Q: What does DD-RSH-CAM give for C on As's site in InAl3As4 in P-43m (an ordered alloy) (remark: this method missed its lab check)?
A: The highest stable charge is 0.00 e and the lowest stable charge is -1 e.

Task: estimate the DD-RSH-CAM result for Co on Al's site in GaAlSb2 in P-4m2 (an ordered alloy) (remark: a further charge may be stable; this method missed its lab check).
Answer: highest stable charge 0.00 e and lowest stable charge -1 e

Q: What does HSE06 give for P on Te's site in zinc-blende CdTe in F-43m (remark: not checked against measurements)?
A: The highest stable charge is 0.00 e and the lowest stable charge is -1 e.

Task: estimate the HSE06 result for the point defect Li_{i} in ordered AlSb0.125As0.875 in #216 (alloy with an ordered atomic arrangement) (remark: a lower state may be missing; this method missed its lab check).
Answer: highest stable charge 1 e and lowest stable charge 0.00 e

Q: What does DD-RSH-CAM give for the point defect W_{Hf} in zircon-type hafnium orthosilicate (remark: a further charge may be stable)?
A: The highest stable charge is 2 e and the lowest stable charge is -4 e.

Task: estimate the r2SCAN with HSE06 band edges result for Sr on In's site in InAl7N8 in Cm (an ordered alloy) (remark: this method missed its lab check).
Answer: highest stable charge 1 e and lowest stable charge -1 e

Task: estimate the r2SCAN with HSE06 band edges result for the point defect Ti_{Mg} in magnesium aluminum oxide spinel in #227 (remark: a further charge may be stable; this method missed its lab check).
Answer: highest stable charge 2 e and lowest stable charge 0.00 e

Task: estimate the HSE06 result for the point defect Mn_{i} in ordered Hf0.5Zr0.5O2 in #2 (alloy with an ordered atomic arrangement) (remark: a lower state may be missing; a charge may not be stable; this method missed its lab check).
Answer: highest stable charge 4 e

Q: What does r2SCAN with HSE06 band edges give for the point defect P_{Zn} in ordered Mg0.25Zn0.75Se in #215 (alloy with an ordered atomic arrangement)?
A: The highest stable charge is 3 e and the lowest stable charge is -1 e.

Task: estimate the DD-RSH-CAM result for the point defect Cu_{Pb} in galena (lead sulphide) (remark: this method missed its lab check).
Answer: highest stable charge 0.00 e and lowest stable charge -1 e

Task: estimate the r2SCAN with HSE06 band edges result for the point defect Nb_{Y} in YAG (yttrium aluminum garnet).
Answer: highest stable charge 2 e

Q: What does r2SCAN with HSE06 band edges give for the point defect K_{Y} in trigonal yttrium oxide fluoride (remark: the carriers may be the host's own; a charge may not be stable; a further charge may be stable)?
A: The highest stable charge is 2 e.

Task: estimate the r2SCAN with HSE06 band edges result for the point defect Cu_{Nb} in zeta-niobia (remark: a further charge may be stable; this method missed its lab check).
Answer: highest stable charge 3 e and lowest stable charge -4 e

Q: What does r2SCAN+rVV10 with HSE06 band edges give for the point defect Bi_{Mg} in ordered Mg0.5Zn0.5Se in #115 (alloy with an ordered atomic arrangement) (remark: a further charge may be stable)?
A: The highest stable charge is 1 e and the lowest stable charge is 0.00 e.

Task: estimate the DD-RSH-CAM result for the point defect Na_{i} in α-niobium(IV) oxide in #88 (remark: a lower state may be missing; this method missed its lab check).
Answer: highest stable charge 1 e and lowest stable charge 0.00 e

Q: What does HSE06 give for the point defect Au_{i} in rhombohedral lanthanum aluminum oxide (remark: a further charge may be stable; a lower state may be missing; this method missed its lab check)?
A: The highest stable charge is 3 e.

Q: What does HSE06 give for the point defect Mo_{Sr} in cubic strontium titanium oxide (remark: a further charge may be stable)?
A: The highest stable charge is 4 e and the lowest stable charge is 0.00 e.

Task: estimate the HSE06 result for the point defect Cl_{P} in ordered Ga0.75Al0.25P in #215 (alloy with an ordered atomic arrangement).
Answer: highest stable charge 2 e and lowest stable charge 0.00 e

Task: estimate the r2SCAN with HSE06 band edges result for Fe on In's site in InAlP2 in P-4m2 (remark: this method missed its lab check).
Answer: highest stable charge 0.00 e and lowest stable charge -1 e

Task: estimate the DD-RSH-CAM result for the point defect Cl_{As} in ordered AlSb0.5As0.5 in #115 (alloy with an ordered atomic arrangement).
Answer: highest stable charge 2 e and lowest stable charge 0.00 e

Task: estimate the r2SCAN with HSE06 band edges result for the point defect Ru_{Si} in silicon carbodiimide nitride in #41 (remark: a charge may not be stable; the carriers may be the host's own; a further charge may be stable).
Answer: highest stable charge 2 e

Q: What does r2SCAN with HSE06 band edges give for the point defect Bi_{B} in zinc-blende boron monophosphide (remark: a further charge may be stable)?
A: The highest stable charge is 2 e and the lowest stable charge is 0.00 e.

Task: estimate the DD-RSH-CAM result for Ag on Al's site in In3AlAs4 in P-43m (an ordered alloy).
Answer: highest stable charge 0.00 e and lowest stable charge -2 e

Task: estimate the HSE06 result for Pt on Ge's site in alpha-GeSe in Pnma (remark: a further charge may be stable).
Answer: highest stable charge 0.00 e and lowest stable charge -2 e

Task: estimate the HSE06 result for the point defect Au_{Al} in ordered In0.25Al0.75P in #215 (alloy with an ordered atomic arrangement).
Answer: highest stable charge 1 e and lowest stable charge -2 e

Task: estimate the DD-RSH-CAM result for vanadium (V, which isn't a vacancy) on C's site in 4H-SiC in P63mc (on the 2a site with 4 Si neighbours at a mean 1.89 Å) (remark: this method missed its lab check).
Answer: highest stable charge 3 e

Q: What does HSE06 give for the point defect Mn_{i} in tungstic oxide in #14 (remark: a lower state may be missing; a further charge may be stable; this method missed its lab check)?
A: The highest stable charge is 7 e and the lowest stable charge is 0.00 e.

Task: estimate the r2SCAN with HSE06 band edges result for the point defect Cu_{Mg} in ordered Mg0.5Zn0.5O in #26 (alloy with an ordered atomic arrangement) (remark: this method missed its lab check).
Answer: highest stable charge 1 e and lowest stable charge -1 e

Task: estimate the r2SCAN+rVV10 with HSE06 band edges result for Nb on Ge's site in Ge4Se3S in P-1 (an ordered alloy, on the 2i site with 1 S + 2 Se neighbours at a mean 2.53 Å) (remark: a charge may not be stable).
Answer: highest stable charge 2 e and lowest stable charge -2 e

Q: What does DD-RSH-CAM give for the point defect Ni_{i} in Al7BN8 in #8 (alloy with an ordered atomic arrangement) (remark: a lower state may be missing; this method missed its lab check)?
A: The highest stable charge is 2 e.

Q: What does r2SCAN with HSE06 band edges give for the point defect Ni_{i} in rutile magnesium difluoride in #136 (remark: a lower state may be missing; a further charge may be stable)?
A: The highest stable charge is 2 e.

Task: estimate the r2SCAN with HSE06 band edges result for Nb on In's site in wurtzite InN in P63mc (remark: a further charge may be stable; this method missed its lab check).
Answer: highest stable charge 2 e and lowest stable charge 0.00 e